Calculated properties

Within hybrid DFT (HSE06), the (10-10) surface of Nb2CoNi3 [P63/mmc] (8.2 Å film) (remark: doubtful) is found to have a work function φ of 4.22 eV.
A (100)-oriented surface of Ba-Cu-Zn compound Ba$_{2}$Cu$_{4}$Zn$_{5}$ [C2/m] (5.1 Å thin film) was studied in r²SCAN+SOC, where its work function φ equals 2.12 eV.
Within DFT (r2SCAN), a thin (010)-oriented layer of Zr$_{2}$O (zirconium oxide) (≈8 Å thick, Zr → Hf substitution at the outermost Zr sites) is found to have a work function φ of 3.98 eV.
A (110)-oriented surface of tungsten mononitride (WN) [Pm-3m] (6.7 Å thin film) was studied in rMS-RPBEl, where its work function φ equals 3.35 eV. Experiment gives WN (phase not stated) a work function of 5 eV (capacitor top electrode material).
Within HSE06+D3(BJ), a sheet of WMo3ReS10 [Cm] (1 layer) is found to have a work function φ of 4.24 eV.
Within DFT-PBEsol, a (100)-oriented surface of Si$_{7}$C [I-42m] (7.8 Å thin film) is found to have a work function φ of 4.81 eV.
Within MS-PBEl, a (010)-oriented surface of BaAgF$_{6}$ (barium silver fluoride) [C2/m] (11.5 Å thin film) is found to have a work function φ of 7.50 eV.
Within DFT (r2SCAN), a thin (10-10)-oriented layer of Mg-Y-Au compound Mg$_{3}$Y$_{2}$Au$_{4}$ (thickness ≈ 8 Å, indices referred to the ordered cell) is found to have a work function φ of 3.25 eV.
A (100)-oriented surface of Pt-Zn compound PtZn$_{3}$ [Pmmn] (4.4 Å thin film) was studied in hybrid DFT (HSE06), where its work function φ equals 4.37 eV.
Within DFT-PBEsol, a sheet of AuSb2S2 is found to have a work function φ of 4.53 eV.
A (100)-oriented surface of La$_{2}$Sb (lanthanum antimonide) [I4/mmm] (6.9 Å thin film) was studied in DFT-PBEsol, where its work function φ equals 2.85 eV.
Within DFT-PBEsol, a thin (110)-oriented layer of Sr-Mg-Zn compound Sr$_{4}$Mg$_{3}$Zn$_{2}$ (thickness: approx. 8 Å, indexing: ordered cell, substitution: Ga for outermost Zn) is found to have a work function φ of 2.78 eV.
Within DFT (LDA), a thin (100)-oriented layer of Hf$_{4}$Se (hafnium selenide) (thickness ≈ 8 Å) is found to have a work function φ of 3.54 eV.
Within hybrid DFT (HSE06), the (100) surface of MgZrRh [P4/nmm] (16.2 Å film) is found to have a work function φ of 3.89 eV.
Within DFT (r2SCAN), the (10-11) surface of Au3Ag3Ga [P63/m] (7.6 Å film) is found to have a work function φ of 4.62 eV.
Within DFT-PBEsol, a (100)-oriented surface of Pd-Au-Sn compound Pd$_{2}$Au$_{3}$Sn$_{2}$ [C2/m] (4.6 Å thin film) is found to have a work function φ of 4.63 eV.
Within hybrid DFT (HSE06), a (101)-oriented surface of Ti$_{6}$CBi$_{2}$ [I4/mmm] (14.5 Å thin film) is found to have a work function φ of 4.00 eV.
A (010)-oriented surface of Hf$_{3}$Zr$_{6}$N (hafnium zirconium nitride) [Cmc2$_{1}$] (8.4 Å thin film) was studied in optB88-vdW, where its work function φ equals 3.82 eV.
The (110) surface of ScZrZn2 [Fm-3m] (11.6 Å film) was studied in DFT (r2SCAN), where its work function φ equals 3.99 eV.
Within hybrid DFT (HSE06), a thin (101)-oriented layer of W-Rh-Al compound WRh$_{3}$Al$_{2}$ (~11 Å slab cut parallel to {301} of the tetragonal parent structure, with Ga occupying the outermost Al sites) is found to have a work function φ of 4.00 eV.
Within DFT-PBEsol, a (100)-oriented surface of Ta-Sn compound TaSn$_{2}$ [Fddd] (7.0 Å thin film) is found to have a work function φ of 4.15 eV.
Within DFT-PBEsol, a thin (110)-oriented layer of Ta-W compound Ta$_{2}$W (≈9-Å-thick layer, film plane {611} in the underlying cubic frame, outermost W exchanged for Nb) is found to have a work function φ of 3.59 eV.
A (001)-oriented surface of Hf-Ni-Cu compound Hf$_{2}$Ni$_{3}$Cu$_{4}$ [C2/m] (6.0 Å thin film) was studied in vdW-DF-C09, where its work function φ equals 4.77 eV.
The (001) surface plane of Br4 Cl2 Ru1 Tl2 [#12] (5.8 Å thick layer) was studied in DFT-PBEsol, where its work function φ equals 5.81 eV.
Within r²SCAN+SOC, the (110) surface of Ta2WAl [P4/mmm] (4.7 Å film) is found to have a work function φ of 4.96 eV.
A (001)-oriented surface of Hf-Ru-Au compound Hf$_{2}$RuAu$_{6}$ [C2/m] (18.5 Å thin film) was studied in DFT-PBEsol, where its work function φ equals 4.60 eV.
A (110)-oriented surface of V-Mo compound VMo$_{3}$ [Fm-3m] (4.4 Å thin film) was studied in HISS, where its work function φ equals 4.53 eV.
Within HISS, a (100)-oriented surface of SrCuPtGe$_{2}$ (strontium copper platinum germanide) [I-4m2] (10.7 Å thin film) is found to have a work function φ of 3.84 eV.
A (110)-oriented surface of Y-Co-Ag compound Y$_{4}$CoAg [C2/c] (13.5 Å thin film) was studied in rMS-RPBEl, where its work function φ equals 2.99 eV.
A (100)-oriented surface of CaLa$_{2}$As$_{2}$ (calcium lanthanum arsenide) [P4/mbm] (12.0 Å thin film) was studied in hybrid DFT (HSE06), where its work function φ equals 3.12 eV.
A (101)-oriented surface of Sr-Mg-La compound Sr$_{4}$Mg$_{5}$La [P4/mmm] (12.0 Å thin film) was studied in rMS-RPBEl, where its work function φ equals 2.76 eV.
The (0001) surface of Y4Ru2Ag [R-3m] (7.7 Å film) was studied in DFT-PBEsol, where its work function φ equals 2.66 eV.